{"compound": "amorphous InGaZnO4", "system": "In atom (bonded to 5 O at 2.07 to 2.34 Å), defect-free, quenched sample 8", "method": "LAK on r2SCAN geometries", "remark": "such values missed their lab check, which had only other elements; a learned potential made the glass", "C_Q (e²qQ/h) of ¹¹⁵In [MHz]": 254}